Calculated properties

A (110) slab of orthorhombic sodium ozonide (NaO₃) (Imm2) (t_film = 13.4 Å) was studied in HISS, where its theoretical energy gap equals 0.0 eV.
Within HSE06, hexagonal Zn₃CuNb₂ (101̄0) (P6₃/mmc) (t_film = 13.0 Å) is found to have a theoretical energy gap of 0.0 eV.
A nanosheet of monoclinic VZr₂S₄Te₂ (Cm) (2L) was studied in HSE06+D3(BJ), where its theoretical energy gap equals 0.0 eV.
A (100) film of CaAl2Te4 (about 12 Å thick (on the ordered crystal's own axes), with Se for the outermost Te) was studied in HSE06, where its theoretical energy gap equals 2.6 eV.
monoclinic Ga₂LaSr (010) (P2₁/m) (t_film = 10.8 Å) was studied in r2SCAN, where its theoretical energy gap equals 0.0 eV.
Within TM, hexagonal MgSr₅ (101̄0) (P6̄2m) (t_film = 6.1 Å) is found to have a theoretical energy gap of 0.0 eV.
monoclinic Cd₃SSeTe (010) (Cc) (t_film = 7.5 Å) was studied in HSE06, where its theoretical energy gap equals 2.2 eV.
Within HSE03, Ag3AsSe4 (Pmn21) is found to have a theoretical energy gap of 0.7 eV.